Computed values

- e + SiH(NSi2H6) → H + Si(NSi2H6)+ + 2e (dissociative ionization, gas phase): r2SCAN-D4//ωB97X-D3(BJ) (remark: not checked against measurements) thermochemical threshold at 0 K 9.54 eV
- one V atom on free-standing monolayer 1H-NbS2 with two S vacancies, one in each face and as close as they can be, at its deepest site: rev-vdW-DF2 (remark: a lower state that displaces an atom of the sheet isn't counted; a site away from the opening is lower) distance from the sheet's mid-plane 0.29 Å, net atomic charge of V from Bader analysis 1.06 e, m_Hirshfeld(V) 0.00 Bohr magnetons, net magnetic moment (spin) 0 Bohr magnetons, shortest V-S distance 2.26 Å, shortest V-Nb distance 2.35 Å